Calculated properties

## Zr₂NiS₄ (zirconium nickel sulfide) (#8), (010) facet, 5.5-Å-thick slab
HSE06 hybrid DFT results
EA: 4.3 eV

## Pb₂CdSeTe₂ (#44), (010) facet, 6.2-Å-thick slab
DFT (PBEsol) results
EA: 4.0 eV

## K₂Ti₂O₅ (potassium titanium oxide) (#12), (010) facet, 7.5-Å-thick slab
DFT (PBEsol) results
EA: 1.9 eV

## chalcopyrite ZnSnN₂, (110) facet, 8.4-Å-thick slab
r²SCAN+SOC results
EA: 4.9 eV

## WSSe (#51), two-dimensional (2D) nanosheet, N = 4 layers
rVV10 results
EA: 4.1 eV

## Rb2TeO2F4 (I4/m), (101) surface, 15.3 Å film
r²SCAN+D4 results
EA: 2.5 eV

## Ga₂SSeTe (#8), (010) facet, 5.8-Å-thick slab
MS1 results
EA: 3.9 eV

## GeTe (R-3m), sheet, 1 layer
MS1 results
EA: 3.8 eV
measured: GeTe (R3m): electron affinity = 4.2 eV (2e+20 carriers per cm³, from Al-Al2O3-GeTe junction, tunnelling)

## RbAuS2 (P4/mbm), (100) surface, 15.3 Å film
r2SCAN meta-GGA results
EA: 4.4 eV

## tetragonal MgF₂, (110) facet, 13.1-Å-thick slab
r²SCAN+D4 results
EA: 2.4 eV

## monoclinic AlNbO₄, (001) facet, 12.3-Å-thick slab
DFT (PBEsol) results
EA: 3.6 eV

## In₂AlN₂As (#44), (100) facet, 3.7-Å-thick slab
r2SCAN meta-GGA results
EA: 3.4 eV